{"compound": "MoC", "space_group": "P-6m2", "system": "C-site Ir, chemical-potential range limited by precipitation of the pure elements or by vacancies forming spontaneously, without other compounds as competing phases", "method": "PBEsol on r²SCAN geometries", "remark": "not checked against measurements; may not be converged with the cell's size", "defect formation energy of dissolved Ir, Mo-rich chemical potentials, bulk Ir reference [eV]": 6.57, "defect formation energy of dissolved Ir, C-rich chemical potentials, bulk Ir reference [eV]": 7.01}
{"compound": "amorphous TiSi2O6", "system": "one Ne atom, at one cell's lowest site, centred 2.91 Å from the nearest atom of the undisturbed glass, closest contact Ne to O 3.11 Å", "method": "r²SCAN+rVV10", "remark": "not checked against measurements; a learned potential made the glass; bonds of the glass change; counted from a lower form of the glass", "E_sol (vs. free gas, < 0 if bound) [eV]": -0.18, "zero-point correction to the dissolution energy [eV]": 0.01}
{"compound": "one extra Ag atom in porous carbon-doped silicon oxide (SiCOH) with two methyl groups for each three Si", "system": "total charge +2, EF halfway between the band edges, sample mean over cells with the metal at each cell's lowest-energy site", "method": "r²SCAN+rVV10 on r²SCAN geometries", "remark": "not checked against measurements; the glass is a bond-switching model", "insertion energy relative to bulk Ag [eV]": 5.94, "E_sol (ref. free Ag atom) [eV]": 2.77}
{"compound": "Ta4N3", "space_group": "I4/mmm", "system": "interstitial Rh, vacancy-ordered rock-salt structure", "method": "PBEsol on r²SCAN geometries", "remark": "not checked against measurements", "heat of solution of Rh from bulk rhodium [eV]": 4.54}